Calculated properties

| crystal | space group | case | experimental value | method | remark | result |
|---|---|---|---|---|---|---|
| GaP (gallium(III) phosphide) | R-3m | neutral Ga-on-P antisite, cell size N<sub>atoms</sub> = 28 | - | PBE | doubtful | total spin moment per cell 0.145 Bohr magnetons; maximum atom-resolved spin moment 0.019 Bohr magnetons |
| W<sub>2</sub>Mo<sub>3</sub>S<sub>3</sub>Se<sub>7</sub> | Cm | 2D sheet, thickness 1 layer | - | optB88-vdW | - | calculated smallest direct gap 1.554 eV |
| InAl<sub>3</sub>As<sub>4</sub> | R3m | - | - | HSE06 | - | calculated largest gap near E<sub>F</sub> 1.573 eV; calculated gap between the highest occupied and lowest unoccupied levels 1.573 eV |
| Zn<sub>3</sub>PbSn<sub>2</sub>P<sub>6</sub> | P-4m2 | neutral P self-interstitial, 24-atom host supercell, chemical potentials taken from the elemental phases | - | PET-OMat-S (machine-learned potential) | - | E<sub>form</sub> 1.22 eV |
| fluorite-type cobalt disilicide | Fm-3m | - | Young's modulus = 160 GPa, C11 = 225 GPa (single crystal, 298 K, ultrasonic), C12 = 138 GPa (single crystal, 298 K, ultrasonic), C44 = 84 GPa (single crystal, 298 K, ultrasonic) | r2SCAN | - | density of states within about 0.4 eV of the Fermi energy 0.302 states/eV per atom; Voigt–Reuss–Hill shear modulus 86.14 GPa; polycrystalline Young's modulus (Hill) 225.7 GPa; C<sub>11</sub> 277.2 GPa; C<sub>12</sub> 158.7 GPa; C<sub>44</sub> 110.7 GPa |
| Hg<sub>2</sub>SiO<sub>4</sub> | Fddd | - | - | HSE06@PBE | - | calculated smallest direct gap 2.905 eV |
| InAl<sub>2</sub>N<sub>2</sub>P | P3m1 | neutral missing N atom (next to 3 Al and 1 In), cell size N<sub>atoms</sub> = 24 | - | LDA | - | density of states within about 0.4 eV of the Fermi energy 0.168 states/eV per atom |
| CdHgSeTe | R3m | Al substitutional on Cd, 1 out of 7 | - | LDA | - | substitution energy 0.22 eV |
| TaMo3N4 | P-6m2 | neutral Mo-on-Ta antisite, 32-atom cell, from the pure elements | - | SevenNet-l3i5 (machine-learned potential) | - | E<sub>form</sub> 0.42 eV |
| Si<sub>3</sub>GeSn<sub>2</sub> | P3m1 | - | - | PET-OMat-S (machine-learned potential) | - | volume per atom 25.9 Å³ per atom |
| β-germanium(IV) nitride(0001) slab | P6<sub>3</sub>/m | 7.7 Å thick | - | HSE06@PBE | - | ionization potential (IP) 6.79 eV |
| t-hafnia(100) slab | - | 14.2 Å thick | HfO2 (phase not stated): electron affinity = 2.7 eV | PBEsol | - | EA 1.95 eV |
| TiAl | Amm2 | - | - | EAM (force field) | doubtful: it relaxed to a cell whose proportions differ from the given one's by over 8% | mixing enthalpy (reference states: Ti and Al, both in space group P63/mmc) -355.1 meV atom⁻¹ |
| HfV<sub>2</sub>C<sub>3</sub> | Immm | - | - | PBEsol | - | heat of formation -0.53 eV atom⁻¹ |
| In<sub>2</sub>PAs | P-4m2 | Sn substitutional on As, 25% Sn doping | - | PBE+D3 | - | calculated gap between the highest occupied and lowest unoccupied levels 0.000 eV |
| Y<sub>2</sub>BiO<sub>2</sub> | I4/mmm | neutral Y self-interstitial, cell size N<sub>atoms</sub> = 25 | - | PBEsol | - | density of states within about 0.4 eV of the Fermi energy 0.182 states/eV per atom |